| Crystal | Case | Method | Remark | Result |
|---|---|---|---|---|
| InGaZnO4 quenched into the amorphous state at 3 K ps⁻¹ | Ga atom (bonded to 4 O; 3.00 Å from the defect) at interstitial H (charge -1; as H on metal; nearest metals Zn at 1.6 Å, Zn at 1.8 Å, Ga at 3.0 Å, Zn at 3.4 Å and Zn at 3.4 Å) | LAK on r2SCAN geometries | such values missed their lab check; a learned potential made the glass; usually not the lowest form at this charge; includes a lasting rearrangement of the glass | C_Q (e²qQ/h) of ⁷¹Ga -19.4 MHz |
| SiO2 | recoiling Si atom, α-quartz lattice, CN = 4 (O), N_atoms = 180, T = 0 K, angle of recoil to one of the atom's bond axes (toward that neighbor) ≈ 3°, to an outward bond vector = 3°, to the c axis = 109°, impact parameter b = 0.1 Å for O at 1.6 Å along the recoil direction | r2SCAN molecular dynamics | - | max. PKA displacement (E_PKA = 29.7 eV) 1.27 angstrom |